Simulation summary

* ZB gallium(III) arsenide, vacant As site next to a Si atom occupying a Ga lattice site, μ_tot(q = 0) = 0 μB, μ_tot(q = -1) = 1 μB: HISS (remark: the same atoms are lower as another defect; such barriers missed their lab check, and real ones can be far lower) classical thermal barrier for electron capture from the 1D configuration-coordinate model, starting charge state 0 0.02 eV, ΔE_b for e⁻ capture (Marcus), initial charge state 0 0.01 eV
* loss of H from the side group of cyclo[C(C(CH₂)(CH₃))CHCHC(CH₃)CHCH]* to the surface, giving cyclo[C(C(CH)(CH₃))CHCHC(CH₃)CHCH]* + H*, on Ru(0001): RPBE//rev-vdW-DF2 intrinsic activation energy of the surface step, from the adsorbed reactant 0.46 eV, transition-state energy relative to the gas-phase reactant -0.67 eV
* RP-phase Ca₃Ti₂O₇, Cmc21 symmetry, no applied stress, a ≤ b in the frame of the ideal RP cell: r2SCAN+rVV10 (remark: not checked against measurements; the cell is polar, so this may be a frozen ferroelectric's response) P_ionic from formal oxidation states 11.2 μC/cm²
* indium zinc oxide (amorphous, 2 In per 1 Zn), O atom (neighbours In at 2.10 Å (which has 6 O), Zn at 2.11 Å (5 O), In at 2.12 Å (6 O), In at 2.23 Å (4 O); 2.9 Å from the defect) at an O vacancy (charge +1; the missing O was bonded to 2 In and 1 Zn; nearest metals Zn at 2.0 Å, In at 2.0 Å, In at 2.0 Å, In at 3.6 Å and Zn at 3.6 Å): HSE06 on r2SCAN geometries (remark: a learned potential made the glass; the structure isn't a minimum in HSE06; it may ionize in a larger cell; this form is never the stable one in HSE06) l = 0 component of the spin population in the atom's PAW augmentation sphere 0.009 electrons, p-projected spin density integrated over the atomic PAW sphere 0.064 electrons
* La-doped HfO₂/SiO₂ dielectric stack on the (001) surface of silicon, Si atom (bonded to 3 Si at 2.35 to 2.42 Å; 0.0 Å from the defect's centre; 0.4 Å into the Si from the Si/SiO2 interface at the channel's lower face) at a Si dangling bond (backed by three Si) (charge -1; 0.4 Å into the Si from the Si/SiO2 interface at the channel's lower face) in a stack: HSE06 hybrid DFT (remark: one small model of the interface) ground-state Si partial charge from intrinsic atomic orbitals -0.34 e
* InGaZnO₄ (IGZO) (P2/m, no. 10), Tc atom occupying a Ga lattice site, Ga and Zn ordered in rows, charge +3, spin 1/2, about Cs symmetry, nucleus: O with 1 Tc at 1.76 Å, 1 Ga at 2.09 Å and 1 Zn at 2.23 Å, 1.76 Å from the atom with the most spin, mean of 2 alike: HSE06 hybrid DFT ¹⁷O Fermi contact term -1.97 MHz, ¹⁷O dipolar hyperfine coupling T (A∥ = a_iso + 2T) -7.11 MHz, nuclear quadrupole coupling constant of ¹⁷O -3.27 MHz, nuclear quadrupole coupling asymmetry η 0.84, Voronoi spin population of the atom 0.022 electrons, p-projected spin magnetization within the atom's PAW sphere 0.009 electrons
* gas-phase dissociative electron attachment e⁻ + ReMe4 → ReMe3⁻ + CH3: ωB97M-V//ωB97X-D3(BJ) (remark: not checked against measurements) thermodynamic threshold energy at 0 K 2.11 eV
* reaction Zr(Cp)* → Zr(cyclo[CCHCHCHCH])* + H* on Si-terminated ZrSi2(021) (axes c < a < b): harmonic transition-state theory on optB88-vdW//rev-vdW-DF2 (remark: the same calculation in rev-vdW-DF2 missed its lab check on barriers) log10 k_fwd (s⁻¹) at 200 °C -6.0, log10 k_fwd (s⁻¹) at 300 °C -2.9, log10 k_fwd (s⁻¹) at 400 °C -0.6, log₁₀(k_−1/s⁻¹), reverse step, per site with θ = 1 for each reacting adsorbate, T = 300 °C 0.6
* a free-standing (10-10) film of 4 cation layers cut from wurtzite (P63mc) ZnO, bare: HSE06 on r2SCAN+rVV10 geometries (remark: not checked against measurements) surface energy per unit area (mean of both faces) 1.0 J/m^2, energy relative to bulk wurtzite (P63mc) 263.8 meV per cation, absolute electrostatic potential energy difference between the vacuum regions on either side of the slab 0.01 eV
* gas-phase reaction Al(iPr-amd)I2 → Al(CH3)I2 + CH3CH(CH3)NCNCH(CH3)CH3, iPr-amd: N,N'-diisopropylacetamidinate: r2SCAN-D4//PBE0-D3(BJ) (remark: not checked against measurements) Δ_rH(298 K) 275.1 kJ/mol
* tetragonal SrTiO3 (I4/mcm), Cu on Ti's site, charge -1, spin 1, about C1 symmetry, nucleus: Cu with 6 O at 1.97 to 2.00 Å, part of the defect and with the most spin: DD-PBE0 on HSE06 geometries (remark: not checked against measurements; some of the distortion may be the host's own) ⁶³Cu quadrupole coupling constant C_Q 1.43 MHz
* layered hexagonal Al₀.₇₅Sc₀.₂₅N (held flat) where O fills 6.25% of the anion sites and compensating vacancies fill 2.08% of the cation sites, stress-free, Al₃₅Sc₁₂N₄₅O₃ SQS supercell, one configuration: r2SCAN+rVV10 (remark: not checked against measurements) a-axis lattice constant 3.396 Å, c-axis lattice parameter 4.237 Å
* α-cristobalite SiO₂(101) with a surface Si–CH₃ density of 4.9 nm⁻², C atom (in C2H6N; bonded to 3 H and N; 4.6 Å above the adsorbate-free surface's top heavy atom; one of 2 alike) of reacted Sn(NMe2)4 (split into C7H21N3Sn (with CH3 from the slab, with no bond to the surface) and C2H6N (on Si)), adsorbed at a surface density of 0.61 × 10¹⁴ per cm²: PBEsol ΔSCF on r2SCAN+rVV10 geometries (remark: its lab check passed, but had no case like this; other products may be lower) C 1s binding energy (referenced to the vacuum level of the adsorbate-free surface, calibrated to one measured line) 290.89 eV
* electron-impact fragmentation of TaH₂F₃ gas into the cation TaHF₃⁺ and the atomic anion H⁻: ωB97M-V//ωB97X-D3(BJ) (remark: not checked against measurements) thermodynamic threshold energy at 0 K 9.70 eV
* Ir (iridium) (Fm3̄m, no. 225), uniaxial tension along [100] superimposed on a constant hydrostatic tensile stress of 2 GPa, other stress components relaxed, stress and strain relative to the hydrostatic state: r2SCAN meta-GGA (remark: past the first instability in r2SCAN) lateral strain ε_lat normal to the plane containing the load axis and [010] at 27.5% longitudinal tensile strain -5.4 %, lateral strain ε_lat normal to the plane containing the load axis and [010] at 30% longitudinal tensile strain -5.8 %
* InF₃(011̄2) facet, reaction In(OCH3)* + F* + CH3OH(g) → In(OCH3)2* + HF(g) at a top In atom (originally bonded to 6 F), A = 1.17 nm² per surface cell: HSE06-D3(BJ)//r2SCAN+rVV10 (remark: not checked against measurements) ΔE of ligand uptake 0.21 eV